Calculated properties

With LDA, we obtain for Zn2Sn2GeO8 (C2/m, monoclinic) (remark: doubtful: it includes the strain energy of another functional's geometry) a formation energy of -1.80 eV/atom. Calculations on the strontium tantalum oxide SrTaO3 (I4/mcm, tetragonal) (+1.5% uniaxial strain parallel to [110]) with r²SCAN yield a density of states within about 0.2 eV of the Fermi level of 0.241 states/eV per atom, an energy relative to the unstrained cell of 2.656 meV/atom and a uniaxial stress, positive in tension of 4.499 GPa.